Simulation summary

Within PBEsol, rhombohedral AuAlO2 (space group R3m) is found to have a volume per atom of 12.5 A^3/atom.
rhombohedral Zn2AlBiO6 (space group R3) was studied in DSH, where its calculated direct band gap equals 2.781 eV and its median optical transition energy E_med equals 9.226 eV.
CuHf (space group Pm-3m) was studied in PBEsol, where its mean density of states in a window of roughly ±0.2 eV centred on EF equals 1.431 states/eV per atom and its avg. Fermi velocity vF equals 2.683 10⁵ m/s.
rhombohedral IrCu3Al3 (space group R3m) was studied in PET-MAD-S 1.6 (machine-learned potential), where its K0 equals 130 GPa.
monoclinic Cu2WS5 (space group C2/m) was studied in PBEsol+DMFT, where its largest paramagnetic-state d-shell local moment at long times equals 0.018 μB, its max. d-shell μ_inst equals 0.359 μB and its quasiparticle mass enhancement equals 1.002.
Within r2SCAN-L, CrTi5ZrN7 (space group R3m) is found to have a net magnetic moment μ of 0.16 μ_B/atom.
Within r2SCAN, HgZn2S2Se (space group P3m1) is found to have a volume per atom of 22.6 A^3/atom.
Within r2SCAN+D3(BJ), PAt3 (space group R-3) is found to have a C13 of 3.82 GPa, a C33 of 11.72 GPa, a C44 of 5.69 GPa and a Poisson's ratio νH in the Hill approximation of 0.210.
Within HSE06, trigonal GaAl5P5As (space group P3m1) (-3.6% (0001) biaxial strain) is found to have a calculated band gap of 1.44 eV.
orthorhombic Ag3AlS4 (space group Amm2) was studied in HSE12s, where its mean density of states in a window of roughly ±0.4 eV centred on EF equals 0.434 states/eV per atom.
tetragonal Hf2Ge (space group I4/mcm) was studied in LDA, where its mean density of states in a window of roughly ±0.2 eV centred on EF equals 0.401 states/eV per atom.
hexagonal TiNi7 (space group P-6m2) was studied in r2SCAN (remark: doubtful), where its K0 equals 211 GPa.
Within PBEsol, CaCo3CuB (space group P6/mmm) is found to have a length of lattice vector a of 4.992 Å, a c-axis length of 6.802 Å, a ρ of 6.588 g/cc, a ⟨dNN⟩ of 2.226 Å, a shortest center-to-vertex distance in the Ca coordination polyhedron of 2.857 Å and a distance from Ca to its farthest first-shell neighbor of 3.401 Å.
Within PBEsol, Mg6S3Se2Te (space group R3m) is found to have a me* of 0.22 m0.
trigonal Pt2ZnAl2 (space group P-3m1) (P = 8 GPa) was studied in PET-MAD-S 1.6 (machine-learned potential), where its C44 equals 80.64 GPa, its Poisson's ratio νH in the Hill approximation equals 0.325, its aggregate compressional wave velocity VP equals 4.938 km s⁻¹, its shear sound speed (polycrystalline) equals 2.514 km s⁻¹ and its Debye temperature from elastic constants equals 338.6 K.
monoclinic Hf2TaWC4 (space group C2/m) was studied in LDA, where its calculated band gap equals 0.00 eV.
Within PBEsol, trigonal Al3Co4Ag (space group P3m1) is found to have a ρ of 6.917 g/cc, a ⟨dNN⟩ of 2.453 Å, a length of lattice vector a of 2.690 Å, a c-axis length of 16.26 Å and an average Al-site bond length (12 nearest neighbors) of 2.662 Å.
hexagonal Mn4HgGaC2 (space group P-6m2) was studied in MACE-MPA-0 (machine-learned potential) (remark: without LO-TO splitting), where its top zone-centre optical mode equals 522 1/cm.
orthorhombic Pd3In2 (space group Fddd) was studied in r2SCAN, where its E_f equals -0.38 eV/atom.
Mg2Zn2S3Se (space group P3m1) was studied in HSE03, where its calculated band gap equals 2.81 eV.
monoclinic Fe3CoPt2 (space group C2/m) was studied in SevenNet-0 (machine-learned potential), where its G_VRH equals 45.47 GPa, its polycrystalline Young's modulus (Hill) equals 119.9 GPa, its Poisson's ratio νH in the Hill approximation equals 0.319, its aggregate compressional wave velocity VP equals 3.595 km s⁻¹, its shear sound speed (polycrystalline) equals 1.855 km s⁻¹ and its Debye temperature from elastic constants equals 263.6 K.
tetragonal TiRh4Zn2Ge (space group P4/mmm) (+1% (001) biaxial strain) was studied in PET-MAD-S 1.6 (machine-learned potential), where its volume per atom equals 13.8 A^3/atom.
cubic Ta12CoRh3 (space group Fm-3) was studied in PBEsol, where its mean density of states in a window of roughly ±0.4 eV centred on EF equals 0.709 states/eV per atom.
hexagonal Sr3Pt (space group P6322) was studied in optB88-vdW (remark: doubtful: the average over energy may be far from the value at the Fermi level itself, and can even change the other way), where its mean density of states in a window of roughly ±0.2 eV centred on EF equals 0.534 states/eV per atom.